DFT results

RuAl [Pm-3m], dissolved Ge, rich limits set by the pure elements or spontaneous vacancies, ignoring other compounds by RPBE on r2SCAN geometries (remark: the same calculation in r2SCAN missed its lab check; this route is in doubt) -> equilibrium activation energy of diffusion by Ru vacancies, from its most stable site (Ru-rich) 4.92 eV, equilibrium activation energy of diffusion by Al vacancies, from its most stable site (Ru-rich) 5.07 eV, equilibrium activation energy of diffusion by Ru vacancies, from its most stable site (Al-rich) 1.95 eV, equilibrium activation energy of diffusion by Al vacancies, from its most stable site (Al-rich) 7.18 eV